r2SCAN gives an O atom (neighbours Zn at 1.90 Å (which has 5 O), Zn at 1.95 Å (4 O), Ga at 2.03 Å (6 O), In at 2.14 Å (6 O); 2.55 Å from the defect) at interstitial H (charge -1; as H on metal; nearest metals In at 1.8 Å, Zn at 2.0 Å, Zn at 2.5 Å, Ga at 3.2 Å and Zn at 3.2 Å) in amorphous InGaZnO4 (cooled at 270 K/ps) (remark: such values missed their lab check; a learned potential made the glass; usually not the lowest form at this charge; includes a lasting rearrangement of the glass) a NQCC C_Q for ¹⁷O of -2.76 MHz and an asymmetry parameter of the nuclear quadrupole interaction of 0.38.